Computed values

PbMg₂ZnTe₄ (space group Pmm2) by LDA => calculated band-gap energy 1.0 eV
Zr₆GaP₂ (space group P6̄2m) by HSE06 => calculated band-gap energy 0.0 eV
Ru4IrCo (space group P3m1), -2.4% uniaxial strain along [11-20] by vdW-DF2 => calculated band-gap energy 0.0 eV
Sn₃Si₅C₈ (space group P3m1), pressurized to 1 GPa by HSE06 => calculated band-gap energy 0.0 eV
Rh3Au (space group Pm-3m) by r²SCAN => calculated band-gap energy 0.0 eV
PbS (space group Cmcm) by RS-DDH => calculated band-gap energy 1.5 eV; vs measured: PbS (Fm-3m): band gap = 0.4 eV (298 K)
CH3N3O2Se (space group P-1) by DSH => calculated band-gap energy 7.1 eV
CaSF₆ (space group C2/m) by WC => calculated band-gap energy 4.0 eV
ScInAl₂N₄ (space group P3m1), -3% [0001] uniaxial strain, lateral dimensions fixed by GW (G0W0@PBEsol) => calculated band-gap energy 3.0 eV
Cd₂Pb₂SeTe₃ (space group Fmm2) by TASK => calculated band-gap energy 1.6 eV
ZnGeTe (space group P3m1) by HSE06 => calculated band-gap energy 0.0 eV
GaAl4N5 (space group I4/m), -4.5% uniaxial strain along [100], other dimensions held by HSE06 => calculated band-gap energy 5.0 eV
Pb₂Bi₂Se₅ (space group P3̄m1) by r2SCAN-L => calculated band-gap energy 0.0 eV
MnCo2In (space group Fm-3m) by HSE12 => calculated band-gap energy 0.0 eV
LaZnHfAs₃ (space group P2₁/m) by HSE06 => calculated band-gap energy 0.0 eV
La (space group P63/m) by LDA => calculated band-gap energy 0.0 eV; vs measured: La (phase not stated): band gap = 0 eV (a metal, no gap)
BaSr₃O₈ (space group Pmm2), sheared by +3.38% between the [001] and [100] axes by evGW0@r2SCAN => calculated band-gap energy 5.4 eV
CsCoC₄O₄ (space group I4̄) by DD-PBE0 => calculated band-gap energy 6.6 eV
CeAuGe (space group P6₃mc), -0.8% (112̄0) biaxial strain by r²SCAN => calculated band-gap energy 0.0 eV
Sc4P2SbAsO16 (space group Immm), -1.2% uniaxial strain along [010] by HSE06 => calculated band-gap energy 2.7 eV
Ba₂LaRuO₆ (space group R3̄), +1.6% [11̄00] uniaxial strain by PBEsol (remark: doubtful: the gap is so narrow that the bands may be crossed or inverted) => calculated band-gap energy 0.1 eV
AlCoF₆ (space group R3̄) by rMS-RPBEl => calculated band-gap energy 0.0 eV
C₃H₆N₈ (space group P1̄), pressurized to 2 GPa by HSE06+D3(BJ) => calculated band-gap energy 5.2 eV
Pb₂CdS₂Se (space group Imm2) by evGW0@r2SCAN => calculated band-gap energy 1.1 eV